r²SCAN+rVV10 gives the reaction C-H* + RuO4 → C-(RuO4·H)* on OCH3-functionalized α-cristobalite SiO2(101) (4.9 groups nm⁻²) (1.63 nm² supercell) (remark: this method missed its lab check on barriers) an activation barrier from the adsorbed state of 0.95 eV and a ΔE‡ relative to the separated reactants of 0.43 eV.
ωB97M-V//r²SCAN+rVV10 predicts that the reaction Ru(chd)(CO)2* + H2 → Ru(chd)(CO)(H2)* + CO on amorphous HfO2 with 6.7 OH per nm², carrying the product of Ru(chd)(CO)3 → Ru(chd)(CO)2* + CO (1.19 nm² cell) (remark: not checked against measurements; one patch of a glass that a learned potential made) has an activation barrier from the adsorbed state of 1.43 eV, a ΔE‡ relative to the separated reactants of 1.32 eV, a reaction energy from the separated reactants to the adsorbed products of 1.19 eV, a ΔE_rxn (separated reactants → separated products) of 1.28 eV and a byproduct desorption energy, E_des of 0.10 eV.
rev-vdW-DF2//r²SCAN+rVV10 gives the reaction RuCpEt(CO)2 → RuC9H10O2* (in which its C bonds to the surface's N; RuCpEt(CO)2 = dicarbonyl(cyclopentadienyl)(ethyl)ruthenium) on bare cubic TaN(100), distorted (1.54 nm² supercell) (remark: r2SCAN+rVV10 missed its lab check on barriers; a structure isn't fully relaxed; its electronic state is in doubt; the ideal slab's distortion is peculiar to this cell) an activation barrier from the adsorbed state of 0.91 eV and a ΔE‡ relative to the separated reactants of -1.62 eV.
optB88-vdW//r²SCAN+rVV10 predicts that the reaction Mo(PhEt)2 → MoC8H10* + C8H10* (Mo(PhEt)2 = bis(ethylbenzene)molybdenum) on bare Cu(111) slab (1.48 nm² supercell) (remark: r2SCAN+rVV10 missed its lab check on barriers; crowded by its periodic images; the adsorbed molecule is an ion; the path was followed in a higher electronic state; the saddle may be that of another motion) has an activation barrier from the adsorbed state of 1.58 eV.
r²SCAN+rVV10 gives the reaction Ru(acac)3 → C15H20O6Ru* + H* (by C-H scission; Ru(acac)3 = tris(acetylacetonato)ruthenium) on bare W(110) slab (1.48 nm² supercell) (remark: this method missed its lab check on barriers; a lower path may exist; crowded by its periodic images; the adsorbed molecule has a nearly broken bond) an activation barrier from the adsorbed state of 2.15 eV.
r²SCAN+rVV10 gives the reaction Ru(acac)2(CO)2 → C12H13O6Ru* + H* (by C-H scission; Ru(acac)2(CO)2 = bis(acetylacetonato)dicarbonylruthenium) on bare Mo(110) (1.54 nm² cell) (remark: this method missed its lab check on barriers; a lower path may exist; the adsorbed molecule has a nearly broken bond) an activation barrier from the adsorbed state of 0.48 eV.
ωB97M-V//r²SCAN+rVV10 predicts that the reaction Si-H* + Hf(MeCp)2Me(OMe) → Si-Hf(MeCp)2Me* + MeOH (Hf(MeCp)2Me(OMe) = methoxo(methyl)bis(methylcyclopentadienyl)hafnium) on (110)-oriented silicon terminated with one hydrogen per topmost surface atom (1.25 nm² supercell) (remark: r2SCAN+rVV10 missed its lab check on barriers; a lower path may exist; the saddle may be that of another motion) has an activation barrier from the adsorbed state of 2.23 eV and a ΔE‡ relative to the separated reactants of 1.52 eV.
optB88-vdW//r²SCAN+rVV10 predicts that the reaction C6H6N* + H* → aniline at a full inhibitor layer of aniline (bound by aniline + OH* → C6H6N* + H2O; 4.9 per nm²) on ZnO(0001) (wurtzite, hydroxylated, bridging OH 5.6/nm²) (1.44 nm² supercell) (remark: r2SCAN+rVV10 missed its lab check on layers' densities and losses; the initial surface has a lower form; the polar slab has an unscreened field) has a ΔE‡ of 1.66 eV, a heat of reaction at the DFT energy level (ΔE), to adsorbed products of 0.88 eV and an energy change of reaction, with the gaseous product released from the surface of 1.80 eV.
optB88-vdW//r²SCAN+rVV10 gives the reaction HfCp(NMe2)3 → C11H22HfN3* + H* (by C-H scission, on the surface's metal atoms; HfCp(NMe2)3 = (cyclopentadienyl)tris(dimethylamido)hafnium) on Ru(0001), with a quarter layer of O in hcp hollows (2×2) (1.01 nm² cell) (remark: r2SCAN+rVV10 missed its lab check on barriers; crowded by its periodic images; the adsorbed molecule has a nearly broken bond) an activation barrier from the adsorbed state of 0.66 eV.
rev-vdW-DF2//r²SCAN+rVV10 predicts that the reaction Mo(CO)6 → Mo(CO)5* + CO* at a full inhibitor layer of 1-hexyne (bound by BuCCH → C6H9* + ½ H2; 5.6 per nm²) on clean TiN(100) (1.78 nm² supercell) (remark: not checked against measurements; from a constrained structure, not a true saddle; its electronic state is in doubt; the inhibitors move aside, over an unknown barrier) has an activation barrier from the adsorbed state of 4.29 eV.
HSE06-D3(BJ)//r²SCAN+rVV10 predicts that the reaction Ru(C5H5)* + H2 → RuH(C5H5)* + H* (with that H on an atom that held the fragment) on β-Si3N4(0001) with 6.0 OH and 6.0 NH per nm², carrying the product of O-H* + RuCp2 → O-Ru(C5H5)* + CpH (1.50 nm² supercell) (remark: not checked against measurements; a higher saddle may lie on the way; an unconfirmed saddle; the slab has a lower form) has an activation barrier from the adsorbed state of 1.03 eV and a ΔE‡ relative to the separated reactants of 0.39 eV.
optB88-vdW//r²SCAN+rVV10 predicts that the reaction C6H15O3Si* + H2 → Si(nPr)(OMe)3 + H* at a full inhibitor layer of trimethoxy(propyl)silane (bound by Si(nPr)(OMe)3 → SiC6H15O3* + ½ H2; 1.8 per nm²) on bare Pt(111) slab (1.67 nm² supercell) (remark: r2SCAN+rVV10 missed its lab check on layers' densities and losses; the saddle may be that of another motion) has an activation barrier from the adsorbed state of 0.33 eV, a ΔE‡ relative to the separated reactants of 0.25 eV and a largest barrier from any local minimum along the path of 0.71 eV.